Calculated properties

BaMgAu (P-62m), +1.5% uniaxial strain along [11-20] by TM (remark: doubtful: the cells may differ in a second way, such as a distortion that only some of them made, so their differences needn't come from the stated change) => D(E) averaged from about 0.2 eV below to about 0.2 eV above E_F 0.757 states/eV per atom